[r2SCAN+rVV10] monoclinic NaCaTaS4 in P21/m: m_e* = 1.20 mₑ
[r²SCAN] cubic MnNiRhZn in F-43m: reflectivity at 450 nm = 46 %, reflectivity at 550 nm = 52 %, reflectivity at 633 nm = 58 %, reflectivity at 650 nm = 59 %